Task: estimate the r2SCAN+rVV10 result for C7H7N2O8Pr [P-1].
Answer: m*_DOS,h 15 m_0, VB effective density of states at 300 K 1.5e+21 cm^-3 and energy separation between the two highest valence bands 0.02 eV

Task: estimate the r2SCAN+rVV10 result for In2TeSe2 [C2/m].
Answer: m*_DOS,h 1.1 m_0, VB effective density of states at 300 K 2.9e+19 cm^-3 and energy separation between the two highest valence bands 0.43 eV

Task: estimate the r2SCAN+rVV10 result for C6H8Ag2N4O6S [P-1].
Answer: m*_DOS,h 9.2 m_0, VB effective density of states at 300 K 7e+20 cm^-3 and energy separation between the two highest valence bands 0.05 eV

Q: What does r2SCAN+U+rVV10 give for Sn2VF6 [C2/m]?
A: The m*_DOS,h is 7.8 m_0, the VB effective density of states at 300 K is 5.5e+20 cm^-3 and the energy offset ΔE to the next same-spin valence band is 0.08 eV.

Task: estimate the r2SCAN+rVV10 result for Mg5GeBr12 [C2/m].
Answer: m*_DOS,h 6.3 m_0, VB effective density of states at 300 K 4e+20 cm^-3 and energy separation between the two highest valence bands 0.87 eV

Task: estimate the r2SCAN+U+rVV10 result for W4PCl11 [P1].
Answer: m*_DOS,h 5.6 m_0, VB effective density of states at 300 K 3.3e+20 cm^-3 and energy offset ΔE to the next same-spin valence band 0.01 eV

Q: What does r2SCAN+rVV10 give for PaOBr [C2/m]?
A: The m*_DOS,h is 13 m_0, the VB effective density of states at 300 K is 1.1e+21 cm^-3 and the energy offset ΔE to the next same-spin valence band is 0.00 eV.

Task: estimate the r2SCAN+rVV10 result for ordered GeSe0.25S0.75 [P-1].
Answer: m*_DOS,h 1.2 m_0, VB effective density of states at 300 K 3.5e+19 cm^-3 and energy separation between the two highest valence bands 0.59 eV

Task: estimate the r2SCAN+rVV10 result for In2SnBr2Cl2 [C2/m].
Answer: m*_DOS,h 1.9 m_0, VB effective density of states at 300 K 6.7e+19 cm^-3 and energy separation between the two highest valence bands 0.98 eV

Q: What does r²SCAN give for K2Hg(NO3)2 [C2/m]?
A: The m*_DOS,h is 7.6 m_0, the VB effective density of states at 300 K is 5.3e+20 cm^-3 and the energy separation between the two highest valence bands is 0.27 eV.

Q: What does r2SCAN+rVV10 give for Zn4(P2S6)3 [C2/m]?
A: The m*_DOS,h is 2.9 m_0, the VB effective density of states at 300 K is 1.2e+20 cm^-3 and the energy separation between the two highest valence bands is 0.09 eV.

Task: estimate the r2SCAN+rVV10 result for LiTl(IO3)4 [P-1].
Answer: m*_DOS,h 3.4 m_0, VB effective density of states at 300 K 1.6e+20 cm^-3 and energy separation between the two highest valence bands 0.14 eV

Task: estimate the r2SCAN+rVV10 result for SrMgI4 [P2/m].
Answer: m*_DOS,h 1.4 m_0, VB effective density of states at 300 K 4.3e+19 cm^-3 and energy separation between the two highest valence bands 0.10 eV

Q: What does r2SCAN+rVV10 give for ordered Mg0.5Zn0.5Br2 [C2/m]?
A: The m*_DOS,h is 6.7 m_0, the VB effective density of states at 300 K is 4.4e+20 cm^-3 and the energy separation between the two highest valence bands is 0.00 eV.

Q: What does r2SCAN+rVV10 give for gallium(II) selenide [C2/m]?
A: The m*_DOS,h is 1.4 m_0, the VB effective density of states at 300 K is 4.1e+19 cm^-3 and the energy separation between the two highest valence bands is 0.09 eV.

Q: What does r2SCAN+U+rVV10 give for MgNiCo5O12 [P1]?
A: The m*_DOS,h is 14 m_0, the VB effective density of states at 300 K is 1.4e+21 cm^-3 and the energy offset ΔE to the next same-spin valence band is 0.01 eV.